Within PBEsol, the band of the O-H stretch of OH bonded to two Zr (one mode per cell) at the reacting site before the step O-H* + SiMe3(NMe2) → O-SiMe3* + HNMe2 on OH-terminated monoclinic ZrO2(001) (7.5 bridging OH nm⁻²) (A_cell = 1.1 nm²) (remark: not checked against measurements) is found to have an infrared intensity (per cell, field normal to the surface) of 9.9 km/mol. Within r2SCAN+rVV10, the reaction Mg-O + NH3 → Mg-NH2 + H-O of one molecule with one Mg-O bond in non-crystalline CaMgSi2O6 (at one 1.97 Å Mg–O bond chosen for a low-energy product, with the attacked Mg bonded to 4 O and the leaving O bonded to 1 Si and 2 Mg at 112° and 125° to the bond) (remark: barely checked against measurements; a learned potential made the glass; other bonds change too; probably about 0.2 eV too low, to judge by coupled cluster on molecules; the search is unsure in glasses with a metal; includes the molecule's move from another atom, where it may react more easily; the attacked bond doesn't fully break) is found to have an activation barrier (from the molecule's lowest state beside the bond) of 1.49 eV. An O atom (bonded to 2 Ga and 1 Zn at 1.83 to 2.36 Å) in amorphous indium gallium zinc oxide with an atomic ratio of In:Ga:Zn = 1:3:6 (quenched, defect-free, sample ID 5) was studied in r2SCAN with semicore states (remark: such values missed their lab check; a learned potential made the glass), where its quadrupole coupling C_Q of ¹⁷O equals 6.26 MHz. Within HSE06, Y-site Ge complexed with Y-site Hf (GeY–HfY) in bixbyite Y2O3 (lowest-energy configuration for each charge state) (remark: not checked against measurements) is found to have a lowest principal value of the elastic dipole (positive if it expands the crystal) (charge 0) of -8.1 eV, a middle principal value of the elastic dipole (positive if it expands the crystal) (charge 0) of -1.7 eV and a highest principal value of the elastic dipole (positive if it expands the crystal) (charge 0) of -0.5 eV. Within rev-vdW-DF2, an ordered monolayer of the alcohol C10H5F17O (R-OH → RO* + ½ H2, R = 1H,1H,2H,2H-perfluorodecyl) on bare Ni(111) substrate (2.75 molecules/nm², 1 per cell) (remark: this kind of calculation missed its lab check; such changes were mostly too negative) is found to have a change in work function on coating of -0.19 eV. Within rev-vdW-DF2, F at the transition state for diffusion into the stepped Ir(211) surface (θ_F = 5.5 nm⁻² (4 atoms/cell), least-bound adatom between its lowest on-surface minimum and its lowest subsurface minimum at depth ≤ 2.15 Å, rest of the adlayer still adsorbed) (remark: the saddle leads to a state with a displaced host atom) is found to have a vibrational frequency of F in the fixed host (lower of two modes across the path) of 210 cm⁻¹ and a vibrational frequency of F in the fixed host (higher of two modes across the path) of 277 cm⁻¹. Within DD-r2SCAN, Sn-site Rh (RhSn) in tetragonal rutile SnO2 (net spin moment: 1 μB for charge 0, 0 μB for charge -1) (remark: such values missed their lab check) is found to have a relaxation energy (charge 0, from the geometry of charge -1) of 0.72 eV, a Huang Rhys factor (charge 0, from the geometry of charge -1) of 11, an effective phonon energy (charge 0, along the 0/-1 configuration coordinate) of 61 meV, a relaxation energy (charge -1, from the geometry of charge 0) of 0.73 eV, a Huang Rhys factor (charge -1, from the geometry of charge 0) of 11 and an effective phonon energy (charge -1, along the 0/-1 configuration coordinate) of 62 meV. Cr(H3SiO4)(OH)(H2O)4⁺ (aq) (octahedral, quartet, ligand bound by 1 O, protonated at O ×3; ligand, in any protonation state: silicate) was studied in B3LYP-D4/C-PCM with 12 explicit outer waters, where its mean bond length from Cr to the ligand's O equals 1.939 Å, its mean bond length from Cr to hydroxide equals 1.939 Å, its mean bond length from Cr to water equals 2.036 Å, its number of hydrogen bonds donated to the outer waters equals 9 and its number of hydrogen bonds accepted from the outer waters equals 3. F on O's site next to P on Si's site in Si2N2O in Cmc21 (charge -1, spin 1/2, about C1 symmetry, nucleus: N with 2 Si at 1.66 to 1.67 Å and 1 P at 2.13 Å, 2.13 Å from the atom with the most spin) was studied in HSE06 (remark: this charge is never the stable one), where its isotropic ¹⁴N hyperfine coupling a equals 61.9 MHz, its axial ¹⁴N hyperfine coupling b (A∥ = a + 2b) equals 5.43 MHz, its quadrupole coupling eQVzz/h of ¹⁴N equals -1.88 MHz, its field-gradient asymmetry η equals 0.55, its net spin on the atom (in its Voronoi cell) equals 0.125 electrons and its net s spin on the atom (in its PAW sphere) equals 0.021 electrons. Within PBEsol with spin–orbit coupling + Landauer transport, O segregated to the Σ3 (112)[1-10] coherent twin STGB in body-centred cubic W (at interstitial sites, 1.36 atoms nm⁻² of solute) (remark: the same calculation in r2SCAN missed its lab check on pure metals' clean boundaries; the functionals differ widely on the added resistance; may not be converged) is found to have a specific resistance added to the clean boundary's of 0.050 fΩ m², a specific resistance of 1.24 fΩ m², a mean electron reflection probability of 49.2 % and a Landauer conductance per area of 0.3970 ×10¹⁵ S/m². O vacancy near the amorphous HfO2/amorphous SiO2 interface (0.6 Å into the amorphous HfO2 from interface 2, total charge 0, reaction: the O vacancy + H2 → 2 H on its cations) was studied in RPBE (remark: one path at one site in one model; not checked against measurements), where its forward barrier equals 0.23 eV, its reverse barrier equals 1.73 eV and its reaction energy (final less initial state) equals -1.50 eV. An ordered monolayer of the thiol C11H25NS (R-SH → RS* + ½ H2, R = 11-aminoundecyl) on bare Co(0001) substrate was studied in rev-vdW-DF2 (remark: not checked against measurements; a small difference, which magnifies errors), where its reaction energy per added molecule (on going from 3.81 to 4.76 per nm², negative if favourable) equals -2.6 eV and its reaction energy per added molecule (on going from 4.76 to 5.44 per nm², negative if favourable) equals -2.5 eV. PH3 on a β-Si3N4(10-10) substrate with NH2 and NH areal densities of 4.5 and 4.5 nm⁻², respectively (molecular adsorption, coverage 0.76 nm⁻²) was studied in RPBE-D3//r2SCAN+rVV10 (remark: not checked against measurements), where its adsorption energy (negative if bound) equals -0.34 eV. An In atom (bonded to 6 O; 3.75 Å from the defect) at an O vacancy holding two H (charge +2; as one H on metal and a hydroxyl; the missing O was bonded to 2 In and 2 Ga; nearest metals Ga at 1.7 Å, In at 2.3 Å, In at 2.4 Å, Ga at 2.6 Å and In at 3.5 Å) in amorphous indium gallium zinc oxide with an atomic ratio of In:Ga:Zn = 3:2:1 was studied in r2SCAN (remark: such values missed their lab check, which had only other elements; a learned potential made the glass; the sign means little, as η is near 1), where its quadrupole coupling C_Q of ¹¹⁵In equals 228 MHz and its field-gradient asymmetry η equals 0.97. the aqueous cleavage of the Hf-O bond of Hf(OH)3-OY(OH)2(H2O) (a cluster model of doped or mixed HfO2) by water (3 further explicit waters, in pure water, hydrolysis) was studied in PBE0-D3(BJ)/SMD//B3LYP-D4 (remark: this method missed its lab check; the change with temperature is unreliable; the metal has fewer neighbors than in many solids, so may react far more easily than its film; the metal may hold too few waters; ωB97M-V's barriers on metals are below measured ones; forms with a further bridge, which can be much lower, were left out), where its log10 of the Eyring rate per bond in s⁻¹ (80 °C, in pure water) equals 5.5 and its log10 of the Eyring rate per bond in s⁻¹ (160 °C, in pure water) equals 7.0. Ti on Ga's site in zinc-blende GaSb in F-43m (in its lowest form at each charge) was studied in r2SCAN (remark: not checked against measurements), where its lowest principal value of the elastic dipole (positive if it expands the crystal) (charge 0) equals 2.1 eV, its middle principal value of the elastic dipole (positive if it expands the crystal) (charge 0) equals 2.1 eV and its highest principal value of the elastic dipole (positive if it expands the crystal) (charge 0) equals 3.6 eV.